DFT results

A Cl atom (in Cl4MoO; bonded to Mo) of reacted MoOCl4 (split into Cl4Mo (on N and Ta) and O (on Ta)) on uncovered, distorted (100) face of TaN in its cubic phase (0.65 nm⁻² coverage) was studied in r2SCAN+rVV10 (remark: the thin slab distorts; the surface is metastable, as it has a lower form; other products may be lower), where its bond length d(Cl-Mo) equals 2.38 Å and its perpendicular height above the outermost heavy atom of the adsorbate-free substrate equals 3.9 Å.

Within r2SCAN+rVV10, a Cl atom (bonded to Mo) of intact adsorbed MoO2Cl2 on hydroxylated monoclinic HfO2(-111), with 2.3 terminal OH, 2.3 bridging OH and 2.3 H2O per nm² (coverage 0.76 per nm²) (remark: a bond of the surface opens) is found to have a bond length d(Cl-Mo) of 2.30 Å and a perpendicular height above the outermost heavy atom of the adsorbate-free substrate of 2.7 Å.